Within rev-vdW-DF2, CCHCHCCHCO adsorbed on the Ir(111) surface is found to have a shortest bond from adsorbate C to surface Ir of 1.99 Å, a longest C-C bond length within the adsorbate of 1.50 Å and a C-O bond length within the adsorbate of 1.21 Å.
cyclo[C(CCH)CHCHCHCH] adsorbed on Al/Ir-terminated IrAl(110) was studied in rev-vdW-DF2, where its shortest bond from adsorbate C to surface Ir equals 2.08 Å, its shortest bond from adsorbate C to surface Al equals 2.24 Å and its longest C-C bond length within the adsorbate equals 1.51 Å.
cyclo[CH2CH2CH2CHCH2CH2CHCH] adsorbate on the Si-terminated IrSi(011) facet (axes b < a < c) was studied in rev-vdW-DF2, where its shortest bond from adsorbate C to surface Ir equals 2.23 Å, its shortest bond from adsorbate C to surface Si equals 1.90 Å and its longest C-C bond length within the adsorbate equals 1.55 Å.